With scalar-relativistic r²SCAN, we obtain for a free pair of neutral osmium and thallium atoms (different orbitals for different spins, lowest state found) an expectation value of the total spin-squared operator S² at r = 1 Å of 0.76, an expectation value of the total spin-squared operator S² at r = 1.1 Å of 0.75, an expectation value of the total spin-squared operator S² at r = 1.2 Å of 0.76, an expectation value of the total spin-squared operator S² at r = 1.3 Å of 0.93, an expectation value of the total spin-squared operator S² at r = 1.4 Å of 0.81 and an expectation value of the total spin-squared operator S² at r = 1.5 Å of 0.77.